W(110) (clean surface), adsorbed atomic O, areal coverage of 0.88 per square nanometer by r²SCAN on r²SCAN+rVV10 geometries -> WF after adsorption 4.87 eV
amorphous InGaZnO4, In atom (bonded to 4 O at 2.06 to 2.10 Å), defect-free, quenched sample 7 by r2SCAN (remark: such values missed their lab check, which had only other elements; a learned potential made the glass; the sign means little, as η is near 1) -> nuclear quadrupole interaction constant C_Q(¹¹⁵In) 178 MHz, electric-field-gradient (EFG) asymmetry η 0.99
gaseous HfOCl2, name: dichlorooxohafnium by binary-encounter-Bethe (BEB) theory on Hartree-Fock orbitals with an ωB97M-V threshold (remark: not checked against measurements; Hartree-Fock's electronic state may differ from DFT's) -> total electron-impact ionization cross section Q_ion(100 eV) 10.9 Å², total electron-impact ionization cross section Q_ion(200 eV) 8.75 Å², total electron-impact ionization cross section Q_ion(500 eV) 5.18 Å², total electron-impact ionization cross section Q_ion(1000 eV) 3.15 Å²
α-alumina, substitutional As impurity at the O site (As(O)), charge 0, spin 1/2, about C2 symmetry, nucleus: O with 4 Al at 1.85 to 1.95 Å, 2.96 Å from the atom with the most spin, mean of 2 alike by HSE06 -> local p-channel spin population (PAW-sphere projection) 0.010 electrons